Calculated properties

Within r2SCAN+D3(BJ), a freestanding sheet of brucite H$_{2}$MgO$_{2}$ in No. 164 (1-layer-thick film) is found to have an ionization potential of 4.73 eV. A neutral In monovacancy (site 3 of 4) in AlAs$_{2}$GaIn$_{2}$P$_{2}$ in No. 1 (supercell of 32 atoms) was studied in PBEsol, where its average outward displacement of the defect's nearest neighbors equals -0.512 Å and its displacement d$_{max}$ of the most displaced host atom equals 0.701 Å. Within PBEsol, TlSe-type InTe$_{2}$Tl(101) surface (5.4 Å thin film) (remark: doubtful: the cells may differ in a second way, such as a distortion that only some of them made, so their differences needn't come from the stated change) is found to have an electron affinity (EA) of 3.70 eV. Bi substituting for S (next to 3 Mo) in MoZrS4 in P-6m2 (1 in 16) was studied in PBE+D3(BJ), where its energy of substitution equals 1.74 eV. Within LDA, a neutral I monovacancy (next to 3 Cd) in CdI$_{4}$Pb in No. 166 (supercell of 24 atoms) (remark: doubtful) is found to have a net spin magnetic moment per cell of 0.410 μB and a maximum spin magnetic moment on a single atom of 0.029 μB. The (001) surface of C49 HfSi2 in Cmcm (3.6 Å film) was studied in PBEsol, where its theoretical band gap equals 0.00 eV. Experiment gives bulk HfSi2 (Cmcm) a band gap of 0 eV (metallic, no gap). Within rev-vdW-DF2, Cl$_{2}$I$_{2}$MnNi in No. 8 is found to have an atomic volume of 25.7 A^3/atom. A sheet of C in R-3m (1 layer) was studied in rev-vdW-DF2, where its cleaving energy equals 0.35 J/m^2. Bi$_{2}$MgO$_{6}$ in No. 31 was studied in MACE-MPA-0 (machine-learned potential), where its Voigt–Reuss–Hill shear modulus equals 50.60 GPa, its VRH Young's modulus equals 126.3 GPa, its Poisson's ratio from the Hill-averaged bulk and shear moduli equals 0.248, its longitudinal sound velocity v$_{l}$ (polycrystalline) equals 4.617 km/s, its transverse sound velocity v$_{t}$ of the polycrystalline aggregate equals 2.674 km/s and its Debye characteristic temperature from elastic data equals 366.3 K. Within PET-OMAD-S+D3(BJ) (machine-learned potential), InN$_{6}$ScY$_{4}$ in No. 8 is found to have a K$_{0}$ of 172 GPa. Within PBE, HfO$_{4}$Ti in No. 125 is found to have a maximum zone-centre phonon frequency ω$_{max}$ of the modelled cell of 731.7 1/cm. A neutral O vacancy (next to 3 Al and 1 Zn) in MgZnAl4O8 in F-43m (28-atom cell) was studied in PBE, where its average outward displacement of the defect's nearest neighbors equals -0.090 Å and its displacement d$_{max}$ of the most displaced host atom equals 0.481 Å.